Calculated properties

According to hybrid DFT (HSE06), Al2WO6 [P42/mnm] (temperature: 300) has a phonon thermal conductivity along c at 300 K from Boltzmann transport calculations with the HSE06 hybrid functional of 11.53 W m-1 K-1.
According to hybrid DFT (HSE06), wurtzite SiC (temperature: 300) has a phonon thermal conductivity along c at 300 K from Boltzmann transport calculations with the HSE06 hybrid functional of 481.47 W m-1 K-1. As measured, SiC (6H, P63mc) has a thermal conductivity of 273 W/(m K) (single crystal, along c, 300 K, semi-insulating).
According to hybrid DFT (HSE06), AlMgPS [P3m1, no. 156] (temperature: 300) has a phonon thermal conductivity along c at 300 K from Boltzmann transport calculations with the HSE06 hybrid functional of 30.76 W m-1 K-1.
At the hybrid DFT (HSE06) level, AuKS [Ccc2, no. 37] (temperature: 300) shows a phonon thermal conductivity along c at 300 K from Boltzmann transport calculations with the HSE06 hybrid functional of 0.74 W m-1 K-1.
According to hybrid DFT (HSE06), CaB$_{2}$O$_{4}$-I (temperature: 300) has a phonon thermal conductivity along c at 300 K from Boltzmann transport calculations with the HSE06 hybrid functional of 1.99 W m-1 K-1.
At the hybrid DFT (HSE06) level, BeGe$_{4}$O$_{9}$ [Pm, no. 6] (temperature: 300) shows a phonon thermal conductivity along c at 300 K from Boltzmann transport calculations with the HSE06 hybrid functional of 23.41 W m-1 K-1.
According to hybrid DFT (HSE06), Ga2Al3Ge10P5 [Pmm2] (temperature: 300) has a phonon thermal conductivity along c at 300 K from Boltzmann transport calculations with the HSE06 hybrid functional of 25.18 W m-1 K-1 and a Δκ$_{L}$/κ$_{L}$ from natural to isotopically pure composition (HSE06, 300 K) of 6.4 %.
According to HSE06+D3, GaSi$_{2}$Se [P-3m1, no. 164] (temperature: 300) has a phonon thermal conductivity along c at 300 K from Boltzmann transport calculations with the HSE06 hybrid functional of 1.49 W m-1 K-1.